[rev-vdW-DF2] bare Cu(110), ordered monolayer of the thiol C18H38S (R-SH → RS* + ½ H2, R = octadecyl), 4.46 molecules per nm², 2 per cell (remark: not checked against measurements; without the metal adatoms that real thiolates bind; a thicker slab binds a little more weakly): ΔE_rxn per molecule (vs uncoated surface + gas, negative if favourable) = -2.93 eV, reaction energy per unit area relative to the uncoated surface and gas-phase molecules (negative = favorable) = -13.1 eV/nm²
[r2SCAN+rVV10//rev-vdW-DF2] elementary step MoOF4* → MoF4* + O* on CO-covered Mo(110) with 10.7 preadsorbed CO per nm², surface cell area 1.12 nm² (remark: the same calculation in rev-vdW-DF2 missed its lab check on clean surfaces' barriers; the barrier may be far too high, as the path may not begin at the reactant's lowest pose; the saddle has no imaginary mode on a rigid slab; it binds differently on the clean surface): change in transition-state energy from the clean surface, with both energies relative to the gas = 3.27 eV
[HSE06] an O vacancy near the interface of amorphous HfO2 on amorphous In2O3, 0.6 Å into the amorphous In2O3 from interface 1, at a site bonded to 1 Hf + 2 In (remark: one site in one model; a metastable level; the glass itself may hold the carrier; this method missed its lab check): thermodynamic transition level ε(+1/0) relative to the valence band maximum of amorphous In2O3 = 1.89 eV, conduction band minimum of amorphous In2O3 minus the (+1/0) charge transition level = 0.14 eV, thermodynamic transition level ε(+1/0) relative to the valence band maximum of amorphous HfO2 = 2.18 eV, conduction band minimum of amorphous HfO2 minus the (+1/0) charge transition level = 3.37 eV
[PBEsol + defect scattering theory] CoSi2 (cobalt disilicide) [Fm-3m, cubic], vacancy–Ta complex (V_Co–Ta_i), in a hole beside the vacant site (remark: not checked against measurements; probably only metastable against splitting into two defects): Δρ0/c in the dilute limit = 18.6 μΩ cm per at.%